{"compound": "BaCa4Si3", "space_group": "P4/mmm, no. 123", "method": "DFT (r2SCAN)", "unscreened plasma energy of free electrons [eV]": 1.53, "least unscreened plasma energy over polarisations [eV]": 0.90, "lowest plasmon [eV]": 11.80, "sunlight absorbed by an opaque piece [%]": 64, "daylight through a 10 nm film [%]": 34, "width of hyperbolic range [eV]": 0.00}
{"compound": "MgZnGa", "space_group": "Amm2", "method": "DFT (r2SCAN)", "states at the Fermi level [per eV per atom]": 0.31}
{"compound": "InZrS2", "space_group": "P-3m1, no. 164", "method": "DFT (r2SCAN)", "interband ε2 (0.5 eV)": 19, "interband ε2 (0.75 eV)": 16, "interband ε2 (1 eV)": 11, "interband ε2 (1.25 eV)": 8.4, "interband ε2 (1.5 eV)": 9.4, "interband ε2 (2 eV)": 2.0}
{"compound": "MgRhAg2", "space_group": "P4/mmm", "method": "DFT (r2SCAN)", "mean interband ε2 from 800 to 2500 nm": 19}
{"compound": "Pd2RhTe4", "space_group": "C2/m, no. 12", "method": "DFT (r2SCAN)", "reflectance (450 nm) [%]": 55, "reflectance (550 nm) [%]": 59, "reflectance (633 nm) [%]": 60, "reflectance (650 nm) [%]": 61}
{"compound": "Ag3Au2Zn", "space_group": "Cmmm, no. 65", "method": "DFT (r2SCAN)", "remark": "metallic, and in good metals electrons carry most of the heat", "bulk over shear modulus": 4.46, "longitudinal sound speed [km/s]": 3.48, "transverse sound speed [km/s]": 1.44, "mean sound speed [km/s]": 1.63, "Debye temperature [K]": 190, "minimum lattice thermal conductivity [W/(m K)]": 0.54}
{"compound": "EuMgNiH4", "space_group": "P213", "method": "DFT (r2SCAN)", "shear modulus [GPa]": 33.7, "Young's modulus [GPa]": 83.8, "Poisson ratio": 0.24, "density [g/cm³]": 5.09, "hydrostatic bulk modulus [GPa]": 54.3, "universal anisotropy index": 0.04}
{"compound": "Y4BiAs3", "space_group": "P63/mmc", "method": "r2SCAN+rVV10", "states at Fermi level with spin-orbit coupling [per eV per atom]": 0.21}
{"compound": "Ta2Ru5CuB2", "space_group": "P4/mbm, no. 127", "method": "DFT (r2SCAN)", "states at Fermi level with spin-orbit coupling [per eV per atom]": 0.63, "cohesive energy with spin-orbit coupling [eV/atom]": 6.59}
{"compound": "Zr2NbB6", "space_group": "P6/mmm, no. 191", "method": "DFT (r2SCAN)", "field gradient Vzz (Zr) [×10²¹ V/m²]": 3.61, "field gradient's asymmetry (Zr)": 0.00, "quadrupole coupling size (Zr) [MHz]": 15.4, "highest NQR line (Zr) [MHz]": 4.61, "field gradient Vzz (Nb) [×10²¹ V/m²]": 5.89, "field gradient's asymmetry (Nb)": 0.00}
{"compound": "BaAu2F12", "space_group": "P-4m2, no. 115", "method": "hybrid DFT (HSE06)", "calculated band gap [eV]": 3.99}
{"compound": "ytterbium chromite orthochromite", "method": "r2SCAN+U", "sizes of spin moments (with spin-orbit coupling, Yb) [μB]": 0.81, "sizes of spin moments (with spin-orbit coupling, Cr) [μB]": 2.33}